Calculations on MgSnH3 (space group Cmcm, orthorhombic) with GGA-PBEsol yield a formation energy of 0.24 eV atom⁻¹.

With PBE+D3(BJ), we obtain for tantalum diselenide (TaSe2) (space group R-3m, rhombohedral) a formation energy of -0.78 eV atom⁻¹.

Calculations on Hf2ZrWN4 (space group Cmmm, orthorhombic) with PET-OMat-S (machine-learned potential) yield a formation energy of -1.34 eV atom⁻¹.

With GGA-PBE, we obtain for LaTaN2O (space group Fmmm, orthorhombic) a formation energy of -1.95 eV atom⁻¹.

Calculations on NbMoCo4 (space group F-43m) with AM05 (remark: doubtful: it includes the strain energy of another functional's geometry) yield a formation energy of -0.12 eV atom⁻¹.

With r²SCAN, we obtain for YSc7N8 (space group P2/m, monoclinic) (remark: doubtful: it includes the strain energy of another functional's geometry) a formation energy of -2.16 eV atom⁻¹.

Calculations on ScIn3O6 (space group R3, rhombohedral) with SevenNet-0+D3(BJ) (machine-learned potential) yield a formation energy of -2.16 eV atom⁻¹.

With GGA-PBEsol, we obtain for LaB12Pb (space group P4/mmm) a formation energy of -0.20 eV atom⁻¹.

When SiO2 (quartz, P3121) is measured, the formation enthalpy is -217.5 kcal/mol (298 K). Calculations on silicon dioxide (SiO2) (space group Cm, monoclinic) with MACE-MPA-0 (machine-learned potential) yield a formation energy of -2.97 eV atom⁻¹.

Calculations on TiReSe4 (space group P-6m2, hexagonal) with PET-OMat-S (machine-learned potential) (remark: doubtful: it includes the strain energy of another functional's geometry) yield a formation energy of -0.55 eV atom⁻¹.

Calculations on TaMo (space group Pm-3m) with PET-OMat-S (machine-learned potential) yield a formation energy of -0.18 eV atom⁻¹.

With PBEsol+D3(BJ), we obtain for ordered Cd0.75Zn0.25S (space group Cmmm, orthorhombic) (remark: doubtful: it includes the strain energy of another functional's geometry) a formation energy of -0.63 eV atom⁻¹.